At the r2SCAN+rVV10 level, amorphous Nb-Al-La-O (cation ratio Nb:Al:La = 37:35:28) (remark: a learned potential made the glass) shows an electronic dielectric constant of 3.93 and a static dielectric constant of 18.8. According to r2SCAN+rVV10, amorphous Hf-Al-Ta-O (cation ratio Hf:Al:Ta = 50:37:13) (remark: a learned potential made the glass; this method failed its lab check; its conductivities tend to be low) has a Allen-Feldman thermal conductivity at 300 K of 0.851 W/(m K) and a thermal diffusivity at 300 K of 0.336 mm²/s.